| compound | space group | case | method | result |
|---|---|---|---|---|
| Y3Al3Si | Imm2 | - | DFT (r2SCAN) | cell volume per atom 23.1 Å^3/atom |
| MnSnBr4 | C2/m | - | r2SCAN with spin–orbit coupling | Mn orbital magnetic moment (spin quantization axis along b) 0.014 μB; orbital magnetic moment of manganese with spins along [0.48 0 1] 0.015 μB |
| Y2Ni2Ir | C2/c | Mössbauer hyperfine parameters of 193Ir | DFT (r2SCAN) | ΔE_Q(Ir) -2.35 mm/s; EFG V_zz (Ir) -15.2 ×10²¹ V/m²; quadrupole asymmetry parameter for iridium 0.12 |
| CsLaHgCl6 | P-31c | - | r2SCAN+rVV10 | EFG V_zz (La) 0.156 ×10²¹ V/m² |
| a-Ge0.08Te0.27Se0.65 | - | - | DFT (r2SCAN) | dielectric constant κ (static) 12.365 |
| Y4RuIr2 | R-3m | 193Ir Mössbauer spectrum | DFT (r2SCAN) | ΔE_Q(Ir) -0.34 mm/s; EFG V_zz (Ir) -2.23 ×10²¹ V/m²; quadrupole asymmetry parameter for iridium 0.00 |
| SrSeO3 | P21/m | Ni on Sr's site, in the growth that favours it most | r2SCAN with HSE06 band edges | defect formation energy of the +2 charge state for E_F at the valence band edge 1.04 eV; defect formation energy of the +1 charge state for E_F at the valence band edge 0.78 eV |
| Zr4AuC3 | P63/mmc | Mössbauer hyperfine parameters of 197Au | DFT (r2SCAN) | ΔE_Q(Au) -2.16 mm/s; EFG V_zz (Au) -20.3 ×10²¹ V/m²; quadrupole asymmetry parameter for gold 0.00 |
| FeCo8 | I4/mmm | - | r2SCAN with spin–orbit coupling | orbital moment μ_L of Fe for spins parallel to the c axis 0.060 μB; orbital moment μ_L of Fe for spins parallel to the a axis 0.058 μB |
| Pb3Fe2(PO4)4 | P21/c | - | r2SCAN with spin–orbit coupling | orbital magnetic moment of iron with spins along [0.26 0 1] 0.014 μB; Fe orbital magnetic moment (spin quantization axis along b) 0.014 μB |
| Mn2NiPt9 | P4/mmm | - | r2SCAN with spin–orbit coupling | MAE per unit volume -1.64 MJ/m³; magnetocrystalline energy -0.60 meV per magnetic atom |
| Y6ScIn2 | C2/m | - | DFT (r2SCAN) | EFG V_zz (Sc) -1.44 ×10²¹ V/m²; quadrupole asymmetry parameter for scandium 0.71; Sc quadrupolar coupling magnitude 7.68 MHz; max. NQR freq. (Sc) 1.56 MHz; EFG V_zz (In) 7.80 ×10²¹ V/m²; quadrupole asymmetry parameter for indium 0.27 |